## NbIr3 (Pm-3m), (311) surface, 3.5 Å film
HSE06 hybrid DFT results
computed band-gap energy: 0.00 eV

## Pd2NiAu3Sn6(100) surface (C2/m), 10.8 Å thick
HSE06 hybrid DFT results
computed band-gap energy: 0.00 eV

## Al2SnTe (I-42d)
DFT-LDA results
computed band-gap energy: 0.94 eV

## Nb3W2Mo4 (P-3m1), (10-10) surface, 15.5 Å film
HSE06 hybrid DFT results
computed band-gap energy: 0.00 eV

## RhAgTe4(100) surface (P2/m), 5.1 Å thick
HSE06 hybrid DFT results
computed band-gap energy: 0.00 eV

## Nb2CuCS2 (P3m1)
HSE06 hybrid DFT results
computed band-gap energy: 0.00 eV

## Ga8P2As4BiSb (I-42m)
evGW@r²SCAN results
computed band-gap energy: 1.03 eV

## LaAgO (P4/nmm)
HSE06 hybrid DFT results
computed band-gap energy: 0.00 eV

## CaInAs (P4/nmm)
r2SCAN meta-GGA results
computed band-gap energy: 0.00 eV

## aluminum, (10-11) thin film, thickness ≈ 11 Å, Cu substituted for the outermost Al
GGA-PBEsol results
computed band-gap energy: 0.00 eV

## PdNiAu2Sn6 (P21/c)
r2SCAN meta-GGA results
computed band-gap energy: 0.00 eV

## Fe4Co6Ni5Pd (P1)
HISS results
computed band-gap energy: 0.00 eV

## Cu3SbTe4 (I-42m)
DFT-LDA results
computed band-gap energy: 0.00 eV

## Pt3PdNi4 (P4mm)
GGA-PBEsol results
computed band-gap energy: 0.00 eV

## RuZn3, (100) thin film, with a thickness of about 7 Å
HSE06 hybrid DFT results
computed band-gap energy: 0.00 eV

## V4SnC2Se(11-20) surface (P-6m2), 4.6 Å thick
HISS results
computed band-gap energy: 0.00 eV